First-principles data

Formula & Space group & System & Functional & Cleavage energy [J/m²] \\
\hline
ZrSn2S6 & P-31m & sheet, 1 layer & HSE06+D3 & 0.21 \\
AuPS$_{2}$ & Pm & free-standing 2D crystal, 3L & r2SCAN+D3(BJ) & 0.40 \\